| Compound | Space group | Case | Functional | Remark | Result | measured |
|---|---|---|---|---|---|---|
| InGaZnO4 | P2/m | W on Ga's site, Ga and Zn ordered in rows, charge +2, spin 1/2, about Cs symmetry | r²SCAN on HSE06 geometries | sensitive to the k-mesh | net spin on all the Ga atoms 0.03 electrons; net spin on all the In atoms 0.01 electrons; net spin on all the O atoms 0.26 electrons; net spin on all the W atoms 0.69 electrons; net spin on all the Zn atoms 0.00 electrons | - |
| a single Mn adatom at a B step (with a triangular microfacet) of Os(0001) | - | - | RPBE | - | energy at the step's foot relative to the terrace -0.416 eV | - |
| Co | Fm-3m | (335) surface, unreconstructed, vicinal to (111) | RPBE on rescaled PBEsol geometries | not checked against measurements | surface energy 2.10 J/m2 | Co (Fm-3m): mean surface energy 2.282 J/m² (high temperature, near melting point) |
| monoclinic ZrO2 | P21/c | Cr on Zr's site, charge 0, spin 1, about C1 symmetry, nucleus: Zr with 7 O at 2.06 to 2.28 Å, 3.27 Å from the atom with the most spin | r²SCAN on HSE06 geometries | not checked against measurements | quadrupole coupling eQVzz/h of ⁹¹Zr -25.5 MHz | - |